| formula | system | method | remark | wave number (harmonic) [cm⁻¹] |
|---|---|---|---|---|
| α-cristobalite SiO2(101) with 4.9 single silanols per nm² | gain peak (mostly the bend of OH bonded to Hf and O) in the infrared difference spectrum (after less before, reacting groups only, field normal to the surface, 20 cm-1 line width) of the step O-HfCl3* + H2O2 → O-HfCl2(OOH)* + HCl (earlier: HfCl4 binds at O-H and loses Cl as HCl), 1.6 nm² cell | r2SCAN+rVV10 | such values missed their lab check in r2SCAN+rVV10; the product may have lower forms | 1276 |